DFT results

formula  case  theory  remark  ETS(covered) − ETS(clean), both relative to the gas phase [eV]
fluorine-assisted activation H2* + F* → HF* + H* on Mo(110) precovered with 10.7 F per nm²  periodic surface cell of 1.12 square nanometres  r2SCAN+rVV10//rev-vdW-DF2  the same calculation in rev-vdW-DF2 missed its lab check on clean surfaces' barriers; the layer has a lower arrangement that the search missed; the clean surface's value is doubtful  0.62
reaction Ru(C6H6)(chd)* → Ru(cyclo[CCHCHCHCHCH])(chd)* + H* on Ru(0001) precovered with 1.3 C6H6 per nm²  1.59 nm² cell, chd: 1,3-cyclohexadiene  r2SCAN+rVV10//rev-vdW-DF2  the same calculation in rev-vdW-DF2 missed its lab check on clean surfaces' barriers; the barrier may be too high, as the path starts above the reactants' lowest state; the clean surface's cell may differ in width  0.53